Calculated properties

r²SCANh gives orthorhombic ordered Mg$_{0.5}$Zn$_{0.5}$Te (No. 26) (-2.4% equibiaxial strain in (100)) a theoretical E$_{gap}$ of 2.58 eV.
r2SCAN meta-GGA gives trigonal CsRbLiAlH$_{6}$ (No. 156) a mean clamped-ion dielectric constant of 3.044, a static refractive index n(0) averaged over directions of 1.745 and a refractive index difference n$_{e}$ − n$_{o}$ of 0.011.
r2SCAN meta-GGA predicts that monoclinic LaGaSe$_{2}$ (No. 4) (+3% biaxial (001) strain at constant perpendicular cell length) has a strain energy per atom of 18.14 meV/atom and a mean biaxial stress (tension positive) of 3.561 GPa.
evGW@r²SCAN gives InHgF3 (Pm-3m) a theoretical E$_{g}$ (direct) of 6.075 eV.
MN15-L gives orthorhombic AuCu$_{2}$Zn (No. 47) (remark: doubtful: the average over energy may be far from the value at the Fermi level itself, and can even change the other way) a N(E) within ~0.2 eV of E$_{F}$ of 0.277 states/eV per atom.
GGA-PBEsol predicts that rock-salt BaTe (Fm-3m) (-1.5% biaxial strain in the (110) plane) has a strain energy per atom of 3.842 meV/atom and a mean biaxial stress (tension positive) of -0.954 GPa.
GGA-PBEsol gives orthorhombic ordered Ge$_{0.5}$Si$_{0.5}$O$_{2}$ (No. 17) a B$_{0}$ of 27 GPa.
vdW-DF2 predicts that trigonal Ir$_{3}$P$_{3}$I$_{5}$Cl (No. 157) has a formation energy per atom of -0.43 eV per atom.
r²SCAN+D3(BJ) gives rhombohedral SiSTe (No. 166) a cell length a of 3.513 Å, a c of 37.91 Å, a density of 4.617 g cm⁻³, an average distance from each atom to its closest neighbor of 2.472 Å, a smallest first-neighbour distance of silicon of 2.379 Å and a d$_{max}$ from Si to its first coordination shell of 2.379 Å.
r2SCAN meta-GGA predicts that cubic RbNa$_{2}$Bi (No. 225) has a theoretical E$_{g}$ (direct) of 0.531 eV.
BEEF-vdW predicts that Pb3SeTe2 (Immm) (+2% biaxial strain in the (001) plane) has a volume per atom of 35.6 Å³ per atom.
HISS gives Sc4SnB2Se (P-6m2) a N(E) within ~0.2 eV of E$_{F}$ of 0.451 states/eV per atom.